MgIrZn2 (space group Fm-3m) | r2SCAN | formation enthalpy -0.30 eV atom⁻¹